Computed values

* Sn3Ge4C (P3m1): HSE03 V/N 24.1 Å^3/atom